Q: What does DFT-r2SCAN give for MnPd4Zn5 (No. 123)?
A: The average Bader charge of Mn is 0.45 e, the average Bader charge of Pd is -0.51 e and the average Bader charge of Zn is 0.32 e.

Q: What does DFT-r2SCAN give for Nb2VRh9 (No. 123)?
A: The average Bader charge of Nb is 1.50 e, the average Bader charge of V is 1.29 e and the average Bader charge of Rh is -0.48 e.